DFT results

When Si substituting for C at the C core of a 90° Shockley partial in cubic SiC (F-43m) (Burgers vector 1/6⟨112⟩, line along ⟨110⟩, glide plane (111), core structure: glide set, with the double-period reconstruction, one defect per 12.3 Å of line) is calculated with r2SCAN (remark: this method missed its lab check in Si), the binding energy to the dislocation in charge state 0 (positive = attractive) is 3.10 eV and the binding energy to the dislocation in charge state +1 (positive = attractive) is 3.46 eV.
We ran r2SCAN on 30° Shockley partial dislocation with an Be interstitial in cubic Si (Fd-3m) (Burgers vector 1/6⟨112⟩, line along ⟨110⟩, glide plane (111), core structure: glide set, with its core atoms paired along the line, one defect per 15.4 Å of line) (remark: this method missed its lab check) and found that its binding energy to the dislocation (positive = attractive) at a Fermi level 0.14 eV above the VBM is 0.65 eV and its binding energy to the dislocation (positive = attractive) at a Fermi level 0.73 eV above the VBM is 1.06 eV.
When Ni on Ga's site at the Ga core of the 90° Shockley partial in GaAs (F-43m) (Burgers vector 1/6⟨112⟩, line along ⟨110⟩, glide plane (111), core structure: glide set, with the double-period reconstruction, one defect per 16.0 Å of line) is calculated with r2SCAN (remark: this method missed its lab check in Si), the binding energy to the dislocation (positive = attractive) at a Fermi level 0.21 eV above the VBM is 1.04 eV and the binding energy to the dislocation (positive = attractive) at a Fermi level 0.82 eV above the VBM is 0.24 eV.